DFT results

Gd₅Ge₃C (space group No. 193) by r2SCAN => calculated bandgap energy 0.00 eV
La₂Fe₂Al₂C (space group No. 12) by r2SCAN => V/N 19.7 A^3/atom
ZnTeO₄ (space group No. 15) by r2SCAN shifted to the HSE06 gap => RI (long-wavelength limit) 1.85, clamped-ion dielectric permittivity ε(∞) 3.43, refractive index n (λ = 589 nm) 1.89, birefringence in the long-wavelength limit 0.089, optical anisotropy Δn (589 nm) 0.100, Abbe number 31
SrNiF₄ (space group No. 36) by r2SCAN+U => electron m* (∥ a) 5.8 m_0, electron effective mass along the c axis 24 m_0
AcBeGaO₄ (space group No. 82) by r2SCAN+SOC => valence-band spin splitting 100 meV, energy separation of the spin-split conduction bands 0.00 meV
La₂Cu₃AgSn₄ (space group No. 115) by r2SCAN => free-carrier plasma frequency 4.10 eV, vF,rms 6.23 ×10⁵ m/s, ρ·λ 19.3 ×10⁻¹⁶ Ω m², ωp,min 3.69 eV, maximum plasma frequency 4.30 eV, electrical resistivity times electron mean free path (ρ·λ) for transport along the best axis 17.4 ×10⁻¹⁶ Ω m²
Y₃ScIn₄ (space group No. 123) by r2SCAN => lightness (L*) 81, CIELAB a* (+ red, − green) 0.00, b* coordinate in CIELAB colour space -1, C* 1
Sc₄Ir₃Pd (space group No. 123) by r2SCAN => average net Bader charge per Sc atom 1.62 e, average net Bader charge per Ir atom -1.71 e, average net Bader charge per Pd atom -1.34 e
LiBaAuSe2 (space group Cmme) by HSE06 => calculated bandgap energy 1.71 eV
CdGaSbS (space group No. 160) by r2SCAN+rVV10 => minimum Ga–S interatomic distance 2.33 Å, minimum Cd–S interatomic distance 2.60 Å, minimum Ga–Sb interatomic distance 2.60 Å
PaTeClO₆ (space group No. 74) by r2SCAN => electron effective mass along the c axis 1.4 m_0, electron m* (∥ a) 1.6 m_0, electron effective mass me* along the b direction 1.8 m_0
YCoAl₅ (space group No. 123) by r2SCAN => V/N 17.1 A^3/atom